DFT (PBEsol) gives Mn<sub>6</sub>In<sub>2</sub>CN (P4/mmm, no. 123) ((001)-plane biaxial strain: -1.5%) a theoretical energy gap of 0.00 eV.

HSE06@PBE predicts that AgGaSeTe (Cc, no. 9) ((001)-plane biaxial strain: +2.4%) has a theoretical energy gap of 1.09 eV.